Computed values

InGaZnO4 with an amorphous structure, O atom (bonded to 1 In, 2 Ga and 1 Zn; 3.75 Å from the defect) at interstitial H (charge -1; as a hydroxyl; nearest metals Ga at 2.3 Å, Ga at 2.4 Å, Zn at 2.4 Å, In at 2.6 Å and Zn at 2.7 Å); r²SCAN (remark: such values missed their lab check; a learned potential made the glass; it may ionize in a larger cell; metals trap two of the electrons, and in HSE06 such forms are almost never as stable as charge +1; includes a lasting rearrangement of the glass); quadrupole coupling C_Q of ¹⁷O 3.94 MHz; field-gradient asymmetry η 0.86